{"compound": "LuBiO3", "space_group": "No. 161", "method": "r2SCANh", "enthalpy of formation [eV atom⁻¹]": -2.52}
{"compound": "Li2HgAl2S5", "space_group": "No. 20", "method": "DFT (r2SCAN)", "volume [Å^3/atom]": 20.8}
{"compound": "PbTh3O8", "space_group": "No. 217", "method": "DFT (r2SCAN)", "shear modulus of elasticity [GPa]": 71, "Young modulus [GPa]": 187}
{"compound": "Na2CuVO4", "space_group": "No. 7", "method": "the study of doping limits (r2SCAN, against HSE06's band edges)", "n-type doping limit (E_CBM − EF) [eV]": 1.52}
{"compound": "RaCd26S27", "space_group": "No. 225", "method": "r2SCANh", "magnetic moment [μB per atom]": 0.00}
{"compound": "Mg24Pt16Zn9", "space_group": "No. 160", "method": "DFT (PBEsol)", "incompressibility [GPa]": 100}
{"compound": "(0001) Cs3Y6Sb2AsTe6 surface", "space_group": "No. 162", "method": "r2SCAN+rVV10", "remark": "may be polar", "γ_surf [J m-2]": 0.86}
{"compound": "TiTaV2O9I", "space_group": "No. 85", "method": "r2SCAN+rVV10", "volume [Å^3/atom]": 15.6}